First-principles data

When monoclinic GaZnZr (space group C2/m) is calculated with r2SCAN+D3(BJ)-ATM, the atomic volume is 16.9 Å3/atom.